Simulation summary

Crystal	Case	Functional	Remark	Molecular adsorption energy (negative if bound) [eV]
amorphous HfO2 with 6.7 OH per nm²	HfCl4 adsorbed on a full inhibitor layer of octylphosphonic acid (bound by OctPO3H2 + OH* → PC8H17O3* + H* + H2O; 5.0 per nm²), less one molecule per cell,, 1.19 nm² cell	HSE06-D3(BJ)//r2SCAN+rVV10	not checked against measurements; includes a rearrangement of the surface; one patch of a glass that a learned potential made; the reference layer relaxed to a lower form	-1.76